First-principles data

Q: What does DFT-PBEsol give for trigonal SnSi2 (space group P3m1)?
A: The ΔHf is 0.13 eV per atom.

Q: What does PBE+U give for orthorhombic Mn2SeO4 (space group Fddd)?
A: The ΔHf is -1.42 eV per atom.

Task: estimate the optB88-vdW result for cubic MnSi (space group Pm-3m) (remark: doubtful: it includes the strain energy of another functional's geometry).
Answer: ΔHf -0.22 eV per atom
Experimentally, MnSi (P213) has a formation enthalpy of -60 kJ/mol.

Task: estimate the DFT-PBE result for cubic Er4RhNi6P6 (space group Im-3m).
Answer: ΔHf -0.96 eV per atom

Q: What does WC give for Ti3Co2Ni2Si5 (space group Pmm2) (remark: doubtful: it includes the strain energy of another functional's geometry)?
A: The ΔHf is -0.60 eV per atom.

Q: What does DFT (LDA) give for tetragonal ordered Sn0.25Si0.25Ge0.5 (space group P-4m2) (remark: doubtful: it includes the strain energy of another functional's geometry)?
A: The ΔHf is 0.07 eV per atom.

Q: What does PBE+U give for Bi4CrCo3O12 (space group R3)?
A: The ΔHf is -1.54 eV per atom.

Task: estimate the DFT (r2SCAN) result for Na2SrSiS4 (space group I-42m).
Answer: ΔHf -1.50 eV per atom

Task: estimate the DFT-PBE result for orthorhombic MoGa4 (space group Immm).
Answer: ΔHf 0.10 eV per atom

Q: What does DFT-PBE give for tetragonal TaGeSi (space group I4mm) (remark: doubtful: it includes the strain energy of another functional's geometry)?
A: The ΔHf is -0.26 eV per atom.

Q: What does DFT-PBEsol give for NiInSn (space group F-43m)?
A: The ΔHf is -0.23 eV per atom.

Q: What does WC give for tetragonal Sr2HfTiO6 (space group P4/mmm) (remark: doubtful: it includes the strain energy of another functional's geometry)?
A: The ΔHf is -3.48 eV per atom.

Q: What does PBE+D3(BJ) give for tetragonal HfSiSe (space group P4/nmm)?
A: The ΔHf is -1.10 eV per atom.

Task: estimate the MACE-MPA-0 (machine-learned potential) result for HgSnS2 (space group P-6m2) (remark: doubtful: it includes the strain energy of another functional's geometry).
Answer: ΔHf -0.07 eV per atom

Task: estimate the DFT-PBEsol result for trigonal Sn2GeTe3 (space group P-3m1).
Answer: ΔHf -0.24 eV per atom

Task: estimate the DFT-PBE result for SnPS3 (space group Pc) (remark: doubtful: it includes the strain energy of another functional's geometry).
Answer: ΔHf -0.35 eV per atom